{"compound": "AgBi2F8(110) surface", "space_group": "No. 12", "system": "t_film = 10.5 Å", "method": "PBEsol", "work function [eV]": 6.7}
{"compound": "Ge3S2SnTe2", "space_group": "No. 6", "system": "Sb-for-Ge substitution (next to 1 S), 1 in every 12 substituted", "method": "PBEsol", "substitution energy [eV]": 0.6}
{"compound": "Cs2F7Pa(001) surface", "space_group": "No. 15", "system": "t_film = 3.5 Å", "method": "HISS", "VBM depth below vacuum [eV]": 9.9}
{"compound": "Hg3Se2Te(010) surface", "space_group": "No. 9", "system": "t_film = 20.0 Å", "method": "r2SCAN", "specific surface energy [J/m^2]": 0.2}